Relaxed structures from a DFT study of O on As's site at the As core of the 90° Shockley partial in AlAs (F-43m)

They can include metastable forms and reference structures, such as a clean host or a free molecule. Learned potentials proposed many of the starting structures, and made any amorphous part.

The defect in the dipole's cell (Al288As287O, charge -1), relaxed in r2SCAN:
576
Lattice="19.6482 -19.728 0.0167 22.0094 19.728 -0.0284 0 0 16.0645" pbc="T T T"
As 20.452 -16.869 0.028
Al 22.74 -16.037 0.03
As 22.638 -13.577 0.016
As 15.713 -13.545 0.012
Al 18.027 -12.734 0.015
Al 24.918 -12.71 0.006
As 10.995 -10.273 0.013
As 17.983 -10.267 0.009
Al 20.301 -9.454 0.008
As 20.325 -6.993 0.005
Al 8.603 -6.15 0.014
Al 15.706 -6.156 0.002
Al 22.645 -6.166 0.001
Al 29.436 -6.171 0.029
As 8.521 -3.679 0.023
As 15.838 -3.691 -0.001
As 22.77 -3.713 -0.001
As 29.396 -3.718 0.044
As 36.214 -3.712 0.001
Al 3.803 -2.893 0.022
Al 18.207 -2.869 0.009
Al 31.663 -2.879 0.027
As 18.604 -0.425 0.011
As 38.239 -0.413 -0.001
Al 1.126 0.401 0.047
Al 20.967 0.403 0.037
As 7.647 2.88 -0.003
As 21.234 2.861 0.008
Al 23.603 3.647 0.029
Al 30.773 3.565 0.015
Al 37.845 3.714 -0.013
Al 16.693 3.778 -0.008
As 23.666 6.119 0.005
As 30.705 6.067 -0.003
Al 26.017 6.894 0.014
Al 19.052 7.017 -0.01
Al 33.023 6.961 -0.01
As 26.016 9.38 -0.002
As 12.139 9.471 -0.014
As 19.049 9.47 -0.014
Al 28.335 10.232 -0.008
Al 14.442 10.277 -0.013
Al 21.364 10.272 -0.011
As 14.394 12.716 -0.006
As 21.305 12.732 -0.014
As 28.297 12.711 -0.012
Al 23.62 13.537 -0.011
Al 16.678 13.564 -0.015
As 23.502 16 -0.012
Al 18.844 16.853 -0.016
As 3.468 -0.439 0.1
As 31.295 -0.449 0.136
Al 7.987 0.42 0.074
As 28.448 2.579 0.053
Al 14.076 0.65 0.166
Al 28.766 0.036 0.293
Al 11.528 0.646 1.535
As 12.239 -3.605 1.874
As 10.976 2.985 1.939
As 17.002 -16.843 2.035
Al 19.306 -16.027 2.038
As 19.19 -13.564 2.026
As 26.073 -13.526 1.999
Al 14.545 -12.715 2.024
Al 21.493 -12.744 2.024
As 21.45 -10.284 2.016
As 28.331 -10.256 1.994
As 14.502 -10.242 2.015
Al 9.826 -9.431 2.025
Al 16.83 -9.433 2.02
Al 23.752 -9.448 2.014
Al 30.631 -9.445 2.002
As 16.857 -6.963 2.02
As 23.767 -6.996 2.01
As 30.6 -7.007 2.005
As 9.828 -6.93 2.021
Al 19.195 -6.155 2.015
Al 26.073 -6.168 2.004
Al 32.889 -6.182 2.008
Al 12.175 -6.099 1.959
As 5.027 -3.699 2.036
As 19.331 -3.692 2.019
As 26.139 -3.722 2.005
As 32.811 -3.743 2.008
Al 21.686 -2.859 2.012
Al 35.067 -2.872 2.01
Al 14.667 -2.848 1.981
Al 28.341 -2.65 2.006
O 28.535 -0.802 2.006
As 15.192 -0.418 2.046
As 22.151 -0.428 2.018
As 34.845 -0.412 2.011
Al 24.633 0.293 2.01
Al 17.517 0.436 2.004
Al 32.517 0.405 2.008
Al 39.332 0.425 2.019
As 24.798 2.782 2.003
As 32.067 2.849 2.004
As 4.244 2.856 2.017
As 17.768 2.89 1.998
Al 27.217 3.5 2.003
Al 20.099 3.709 2.003
Al 34.364 3.716 2.004
Al 6.494 3.758 1.981
Al 13.247 3.843 1.997
As 27.205 6.015 2
As 20.181 6.17 1.998
As 34.239 6.182 1.998
As 13.297 6.266 1.996
Al 29.525 6.907 2
Al 8.711 7.038 1.96
Al 15.608 7.034 1.997
Al 22.511 6.972 2
As 22.521 9.438 1.998
As 29.521 9.406 1.997
As 15.597 9.473 1.994
Al 24.851 10.239 1.999
Al 17.897 10.292 1.996
As 17.836 12.744 1.994
As 24.805 12.714 1.999
Al 20.136 13.557 1.995
Al 27.124 13.556 2.001
As 20.011 16.014 1.994
Al 22.306 16.833 1.997
As 22.014 19.293 2.017
Al 7.347 -2.817 2.065
Al 4.661 0.41 2.08
As 7.06 -0.359 2.195
As 11.82 -0.423 3.743
Al 28.763 0.035 3.718
Al 11.166 -2.813 3.939
As 31.294 -0.45 3.878
As 20.461 -16.867 4.049
Al 22.754 -16.037 4.047
As 15.714 -13.551 4.035
As 22.641 -13.579 4.032
Al 18.027 -12.738 4.035
Al 24.931 -12.738 4.023
As 10.998 -10.275 4.03
As 17.986 -10.273 4.025
As 24.885 -10.289 4.018
Al 20.302 -9.457 4.023
Al 27.183 -9.465 4.006
Al 13.32 -9.413 4.018
As 20.33 -6.996 4.019
As 27.162 -7.029 4.012
As 13.331 -6.919 3.998
Al 22.647 -6.164 4.017
Al 29.436 -6.174 3.983
Al 8.668 -6.052 4.034
Al 15.686 -6.13 4.022
As 15.786 -3.652 4.026
As 22.777 -3.713 4.019
As 29.395 -3.72 3.97
As 36.216 -3.709 4.019
As 8.697 -3.525 4.045
Al 3.782 -2.897 4.036
Al 18.177 -2.858 4.013
Al 31.662 -2.88 3.988
Al 25.1 -2.847 4.02
As 25.808 -0.495 4.039
As 18.557 -0.409 4.04
As 38.238 -0.412 4.036
Al 1.13 0.402 4.045
Al 14.091 0.44 4.045
Al 20.943 0.404 3.99
Al 35.902 0.432 4.038
As 28.449 2.578 3.954
As 14.341 2.896 3.973
As 21.235 2.862 3.998
As 35.533 2.888 4.027
As 7.574 3.001 4.013
Al 30.774 3.565 3.991
Al 16.646 3.726 4.001
Al 23.605 3.65 3.977
Al 37.843 3.711 4.023
Al 9.851 3.819 3.98
As 23.673 6.125 3.994
As 30.706 6.066 4.002
As 16.724 6.181 4.004
As 9.862 6.251 3.959
Al 26.026 6.906 3.985
Al 19.037 6.998 4.005
Al 33.026 6.959 4.006
Al 12.153 7.061 3.996
As 26.034 9.399 3.997
As 12.139 9.489 3.99
As 19.04 9.455 4.005
Al 14.444 10.285 3.997
Al 21.355 10.264 4.005
Al 28.357 10.265 4.001
As 14.396 12.722 3.99
As 21.297 12.725 4.006
As 28.351 12.764 4.002
Al 23.611 13.533 4.005
Al 16.68 13.567 4.003
As 23.487 15.996 4.008
Al 18.847 16.854 4.007
As 3.474 -0.438 4.053
Al 8.046 0.604 4.296
Al 10.373 0.639 5.394
Al 24.441 0.35 5.9
Al 32.403 0.396 5.863
As 10.991 2.959 5.944
Al 27.149 3.507 5.931
As 19.179 -13.576 6.047
As 26.069 -13.533 6.044
Al 21.483 -12.757 6.041
Al 14.523 -12.736 6.039
As 14.491 -10.26 6.023
As 21.435 -10.299 6.034
As 28.328 -10.272 6.01
Al 23.737 -9.472 6.025
Al 30.625 -9.45 6.003
Al 9.822 -9.441 6.037
Al 16.82 -9.45 6.029
As 16.849 -6.981 6.02
As 23.74 -7.025 6.029
As 30.585 -7.016 5.986
As 9.828 -6.938 6.039
Al 19.184 -6.168 6.022
Al 26.046 -6.222 6.03
Al 32.882 -6.208 6.005
Al 12.172 -6.097 6.024
As 26.097 -3.788 6.038
As 32.804 -3.776 5.972
As 5.002 -3.73 6.034
As 19.309 -3.707 6.014
As 12.234 -3.598 6.027
Al 21.655 -2.874 6.007
Al 35.046 -2.875 6.018
Al 7.311 -2.843 6.04
As 22.053 -0.435 5.984
As 34.746 -0.42 6.012
As 24.739 2.811 5.983
As 31.984 2.834 6.028
As 4.235 2.856 6.047
As 17.755 2.88 6.011
Al 20.095 3.694 6.001
Al 34.311 3.683 6.036
Al 6.493 3.751 6.045
Al 13.261 3.783 5.965
As 27.184 6.022 5.973
As 13.295 6.221 5.989
As 20.179 6.158 6.009
As 34.213 6.155 6.02
Al 29.509 6.9 5.997
Al 8.712 7.022 5.98
Al 15.598 7.028 6.007
Al 22.512 6.958 6
As 22.518 9.425 6.008
As 29.515 9.401 6.008
As 15.588 9.474 6.01
Al 24.847 10.226 6.002
Al 17.892 10.289 6.013
As 17.83 12.741 6.015
As 24.796 12.698 6.008
Al 27.112 13.534 6.006
Al 20.132 13.557 6.016
As 20.008 16.014 6.02
Al 22.306 16.834 6.022
As 22.033 19.297 6.04
As 16.993 -16.855 6.067
Al 19.298 -16.038 6.06
Al 28.404 -3.04 6.097
Al 14.645 -2.829 6.058
As 15.012 -0.37 6.148
Al 4.505 0.396 6.103
Al 17.415 0.433 6.051
Al 39.323 0.412 6.062
As 6.802 -0.429 6.15
As 28.893 -0.647 6.286
As 31.114 -0.627 7.643
As 10.353 -0.397 7.715
Al 9.883 3.796 7.949
Al 24.911 -12.728 8.04
As 10.98 -10.299 8.049
As 17.965 -10.286 8.043
As 24.865 -10.292 8.036
Al 13.311 -9.459 8.034
Al 20.285 -9.469 8.041
Al 27.169 -9.502 8.024
As 27.149 -7.078 8.032
As 13.349 -6.975 8.011
As 20.304 -7.007 8.038
Al 29.459 -6.346 8.045
Al 8.603 -6.151 8.047
Al 15.696 -6.168 8.032
Al 22.621 -6.182 8.035
As 15.827 -3.7 8.027
As 22.718 -3.725 8.035
As 36.185 -3.709 8.038
Al 31.653 -3.017 7.974
Al 18.193 -2.878 8.026
Al 25.04 -2.905 8.035
Al 10.848 -2.826 7.954
As 25.308 -0.453 8.023
As 18.58 -0.431 8.01
As 38.15 -0.421 8.045
Al 20.927 0.411 7.989
As 28.222 2.779 8.02
As 35.485 2.83 8.042
As 7.649 2.877 8.028
As 21.224 2.862 8.011
As 14.373 3.048 8.016
Al 30.646 3.538 8.018
Al 23.584 3.659 7.995
Al 37.799 3.683 8.043
Al 16.7 3.774 8.023
As 30.658 6.046 8.015
As 23.661 6.125 8.009
As 9.861 6.227 7.983
As 16.743 6.219 8.02
Al 26.012 6.896 7.988
Al 32.989 6.925 8.026
Al 12.158 7.03 7.995
Al 19.059 7.01 8.021
As 26.015 9.38 8.007
As 12.137 9.462 7.988
As 19.049 9.465 8.021
Al 28.335 10.228 8.017
Al 14.432 10.29 8.015
Al 21.367 10.263 8.02
As 14.372 12.734 8.014
As 21.304 12.724 8.023
As 28.298 12.708 8.019
Al 23.621 13.527 8.023
Al 16.661 13.571 8.017
As 23.502 15.991 8.027
Al 18.817 16.854 8.022
As 20.453 -16.877 8.069
Al 22.739 -16.045 8.066
As 15.685 -13.574 8.052
As 22.631 -13.588 8.051
Al 18.003 -12.754 8.053
As 29.444 -3.952 8.072
As 8.522 -3.68 8.055
Al 3.801 -2.898 8.058
As 3.467 -0.445 8.138
Al 1.124 0.393 8.095
Al 7.99 0.417 8.106
Al 27.617 0.366 8.066
Al 35.747 0.352 8.124
Al 14.089 0.651 8.196
Al 11.536 0.646 9.567
As 12.24 -3.609 9.906
As 26.07 -13.542 10.031
As 14.463 -10.304 10.048
As 21.431 -10.301 10.048
As 28.329 -10.287 10.026
Al 23.734 -9.473 10.046
Al 30.646 -9.523 10.034
As 30.623 -7.112 10.037
As 23.74 -7.023 10.042
Al 19.164 -6.179 10.047
Al 26.049 -6.222 10.037
Al 32.868 -6.177 10.04
Al 12.172 -6.105 9.991
As 26.104 -3.775 10.038
As 32.788 -3.724 10.04
Al 28.403 -2.982 10.039
Al 21.623 -2.881 10.045
Al 14.668 -2.85 10.013
Al 35.044 -2.808 10.042
As 28.622 -0.53 10.038
As 34.462 -0.442 10.044
Al 30.971 0.277 10.038
Al 17.535 0.429 10.036
Al 24.261 0.411 10.044
As 31.773 2.666 10.035
As 4.246 2.846 10.05
As 24.693 2.848 10.036
As 17.779 2.884 10.03
As 10.982 2.986 9.971
Al 34.202 3.526 10.036
Al 27.073 3.643 10.036
Al 6.495 3.746 10.014
Al 20.112 3.697 10.035
Al 13.251 3.848 10.029
As 34.145 6.044 10.03
As 27.151 6.111 10.032
As 20.191 6.16 10.031
As 13.295 6.273 10.028
Al 29.504 6.904 10.033
Al 8.708 7.014 9.993
Al 15.606 7.04 10.03
Al 22.524 6.958 10.032
As 22.526 9.425 10.03
As 29.514 9.403 10.029
As 15.586 9.483 10.026
Al 24.858 10.218 10.031
Al 17.891 10.293 10.028
As 17.821 12.744 10.026
As 24.809 12.697 10.032
Al 27.125 13.549 10.033
Al 20.125 13.552 10.027
As 19.995 16.007 10.027
Al 22.293 16.825 10.029
As 21.984 19.283 10.049
As 16.99 -16.866 10.068
Al 19.292 -16.04 10.071
As 19.175 -13.579 10.058
Al 14.468 -12.796 10.057
Al 21.479 -12.759 10.056
Al 16.795 -9.472 10.052
Al 9.82 -9.439 10.057
As 16.828 -6.996 10.053
As 9.826 -6.937 10.053
As 5.03 -3.706 10.068
As 19.282 -3.713 10.051
Al 7.349 -2.82 10.098
As 15.205 -0.42 10.078
As 21.927 -0.429 10.051
Al 4.665 0.403 10.113
Al 39.283 0.396 10.051
As 7.063 -0.362 10.227
As 11.832 -0.423 11.776
As 24.871 -10.312 12.049
Al 27.17 -9.507 12.036
Al 13.305 -9.433 12.047
As 27.148 -7.082 12.039
As 13.322 -6.935 12.029
Al 29.459 -6.35 12.032
Al 22.623 -6.18 12.048
As 29.443 -3.954 12.006
As 22.725 -3.725 12.048
As 36.188 -3.706 12.047
Al 25.045 -2.905 12.042
Al 11.17 -2.812 11.971
Al 27.622 0.367 12.012
Al 35.747 0.351 11.964
As 35.483 2.83 12.032
As 14.346 2.899 12.006
As 7.576 2.997 12.047
Al 16.655 3.723 12.036
Al 37.797 3.68 12.031
Al 9.853 3.815 12.014
As 30.66 6.044 12.048
As 9.863 6.246 11.996
As 16.728 6.179 12.033
Al 32.992 6.924 12.034
Al 19.044 6.991 12.038
Al 12.155 7.054 12.041
As 19.041 9.45 12.034
Al 14.434 10.297 12.034
Al 21.358 10.255 12.037
Al 28.358 10.261 12.04
As 14.374 12.74 12.034
As 21.297 12.717 12.034
As 28.352 12.761 12.036
Al 23.612 13.523 12.035
Al 16.663 13.574 12.036
As 23.487 15.987 12.034
Al 18.82 16.856 12.034
As 20.463 -16.875 12.073
Al 22.753 -16.046 12.075
As 15.686 -13.58 12.059
As 22.635 -13.59 12.062
Al 18.004 -12.757 12.061
Al 24.924 -12.756 12.053
As 10.984 -10.302 12.059
As 17.968 -10.291 12.056
Al 20.285 -9.472 12.055
As 20.308 -7.011 12.051
Al 8.668 -6.053 12.066
Al 15.676 -6.142 12.057
As 15.775 -3.662 12.063
As 8.699 -3.525 12.077
Al 31.652 -3.019 12.105
Al 3.781 -2.902 12.065
Al 18.163 -2.865 12.06
As 25.316 -0.454 12.057
As 3.473 -0.443 12.08
As 18.533 -0.415 12.103
As 38.15 -0.421 12.054
Al 1.128 0.395 12.062
Al 14.104 0.44 12.079
Al 20.903 0.413 12.104
As 28.225 2.78 12.051
As 21.225 2.864 12.059
Al 30.648 3.538 12.053
Al 23.586 3.662 12.076
As 23.668 6.131 12.055
Al 26.02 6.909 12.075
As 26.033 9.4 12.052
As 12.137 9.48 12.053
Al 8.051 0.601 12.327
As 31.117 -0.628 12.434
Al 10.378 0.637 13.425
As 28.896 -0.648 13.791
As 28.328 -10.272 14.049
Al 26.046 -6.222 14.042
As 26.097 -3.788 14.041
Al 28.404 -3.041 13.981
Al 39.324 0.412 14.039
As 31.985 2.833 14.045
As 10.992 2.957 13.979
Al 34.312 3.683 14.038
Al 13.262 3.782 14
As 13.295 6.221 14.033
As 34.214 6.155 14.043
Al 8.712 7.022 14.016
Al 15.598 7.028 14.036
As 22.518 9.425 14.049
As 29.515 9.401 14.048
As 15.588 9.473 14.037
Al 17.892 10.289 14.041
As 17.83 12.741 14.038
As 24.796 12.698 14.045
Al 27.113 13.535 14.039
Al 20.132 13.557 14.041
As 20.008 16.014 14.037
Al 22.306 16.834 14.044
As 16.993 -16.855 14.067
Al 19.298 -16.038 14.076
As 19.179 -13.576 14.07
As 26.069 -13.534 14.077
Al 21.483 -12.757 14.069
Al 14.524 -12.736 14.065
As 14.491 -10.26 14.053
As 21.435 -10.299 14.063
Al 23.737 -9.472 14.053
Al 30.625 -9.451 14.075
Al 9.822 -9.441 14.066
Al 16.82 -9.449 14.062
As 16.849 -6.981 14.054
As 23.74 -7.025 14.052
As 30.585 -7.017 14.093
As 9.828 -6.938 14.069
Al 19.184 -6.168 14.06
Al 32.882 -6.209 14.078
Al 12.172 -6.097 14.055
As 32.804 -3.776 14.109
As 5.003 -3.73 14.064
As 19.31 -3.706 14.056
As 12.235 -3.598 14.06
Al 21.655 -2.873 14.07
Al 35.046 -2.875 14.066
Al 7.312 -2.843 14.071
Al 14.645 -2.829 14.096
As 22.053 -0.434 14.096
As 34.748 -0.42 14.076
Al 4.506 0.397 14.129
Al 17.417 0.433 14.117
As 24.74 2.811 14.088
As 4.234 2.856 14.077
As 17.755 2.88 14.054
Al 27.149 3.508 14.138
Al 20.095 3.695 14.066
Al 6.493 3.751 14.077
As 27.184 6.022 14.091
As 20.179 6.158 14.052
Al 29.509 6.9 14.063
Al 22.512 6.958 14.061
Al 24.847 10.226 14.053
As 22.033 19.297 14.053
As 6.803 -0.429 14.18
As 15.013 -0.37 14.191
Al 24.441 0.351 14.174
Al 32.404 0.396 14.215
As 10.35 -0.398 15.745
As 13.358 -6.959 16.043
Al 10.846 -2.826 15.986
As 25.801 -0.495 16.04
Al 35.904 0.432 16.05
As 35.535 2.889 16.048
Al 9.881 3.799 15.982
As 9.861 6.232 16.02
As 16.74 6.221 16.05
Al 12.156 7.036 16.04
As 24.88 -10.269 16.066
Al 27.182 -9.461 16.054
Al 13.326 -9.438 16.063
As 27.163 -7.025 16.059
Al 25.095 -2.847 16.058
As 14.369 3.045 16.05
